Computed values

| formula | system | theory | remark | result |
|---|---|---|---|---|
| gaseous Fe(thd)2 | thd: 2,2,6,6-tetramethyl-3,5-heptanedionato | PBE0-D3(BJ) | - | energy of the triplet relative to the quintet 73.4 kJ/mol |
| gaseous WCl2 | - | ωB97M-V//PBE0-D3(BJ) | a ground state's spin is unsure | energy of the triplet relative to the quintet 7.3 kJ/mol; energy of the broken-symmetry singlet relative to the quintet 41.3 kJ/mol |